Computed values

rev-vdW-DF2 run on Ru(Me-amd)(CO) adsorbed on Ru(10-15) precovered with 11.8 O per nm², 1.35 nm² cell, Me-amd: N,N'-dimethylacetamidinate (remark: the search may have missed a lower arrangement of the layer) finished: shortest bond from adsorbate Ru to surface Ru = 2.56 Å, longest Ru-N bond length within the adsorbate = 2.06 Å, longest C-N bond length within the adsorbate = 1.44 Å, longest Ru-C bond length within the adsorbate = 2.54 Å, C-C bond length within the adsorbate = 1.49 Å, C-O bond length within the adsorbate = 1.15 Å
rev-vdW-DF2 run on RuF₅ on Ru/Si-terminated CsCl-type RuSi(110) precovered with 10.3 H atoms per square nanometre, cell cross-section 0.97 nm^2 (remark: the layer rearranges into a higher form than its reference, and a lower one may exist; it may split as it lands) finished: shortest bond from adsorbate Ru to surface Ru = 2.50 Å, shortest bond from adsorbate F to surface Si = 1.69 Å, longest Ru-F bond length within the adsorbate = 2.36 Å